## breaking of the Si-O bond in a cluster model of SiO2, SiF3-OSi(OH)3, on reaction with OH⁻ in the aqueous phase, 6 additional explicit H₂O, etchant at 1 mol L⁻¹, associative reaction path
LC-ωPBE-D3(BJ)/SMD//B3LYP-D4 results
remark: this method missed its lab check; in ωB97M-V/SMD it lies below a neighboring minimum, so is no barrier from that side
Gibbs energy of the fourth transition state relative to the separated reactants (2 H transfers, 25 °C): -40.0 kJ/mol
Gibbs energy of the fifth transition state relative to the separated reactants (H transfer, 25 °C): -39.1 kJ/mol

## hydrolysis of the Si–O bond in the SiO2 cluster model SiF3-OSi(OH)3 by H2O in aqueous solution, associative path, 1 extra explicit water, pure water
DLPNO-CCSD(T)/CBS//B3LYP-D4 plus ωB97M-V/SMD solvation results
remark: this method missed its lab check
Gibbs energy of the fourth transition state relative to the separated reactants (Si-O breaks, 25 °C): 46.3 kJ/mol
Gibbs energy of the product complex relative to the separated reactants (25 °C): 31.8 kJ/mol

## aqueous wet-etch step in which two HF together break the Zr-O bond of the ZrO2 model Zr(OH)3-OZr(OH)3, 3 more waters included explicitly, 1 mol dm⁻³ etchant with its components already associated, metal first takes up the new ligand
LC-ωPBE-D3(BJ)/SMD//B3LYP-D4 results
remark: this method missed its lab check; includes the metal's uptake of water; the metal may hold too few waters; forms with a further bridge, which can be much lower, were left out
Gibbs energy of the fourth transition state relative to the separated reactants (2 H transfers, 25 °C): -128.3 kJ/mol
Gibbs energy of the fourth intermediate relative to the separated reactants (with the bond whole and a new group other than water on the metal, 25 °C): -133.9 kJ/mol
Gibbs energy of the fifth transition state relative to the separated reactants (Zr-O breaks, 25 °C): -128.2 kJ/mol
Gibbs energy of the product complex relative to the separated reactants (25 °C): -159.3 kJ/mol

## aqueous reaction of the HF2⁻ ion with Ti(OSiH3)2(OH)–OSiH3 (a molecular model of titanium silicate) to cleave the Ti–O linkage, 1 M etchant, 3 more waters treated explicitly, bond from the metal to the incoming group forms first
LC-ωPBE-D3(BJ)/SMD//B3LYP-D4 results
remark: this method missed its lab check; no saddle was found, so a constrained structure stands in for it; includes the metal's uptake of water; the metal may hold too few waters; forms with a further bridge, which can be much lower, were left out
Gibbs energy of the fourth transition state relative to the separated reactants (Ti-O breaks, 25 °C): 2.5 kJ/mol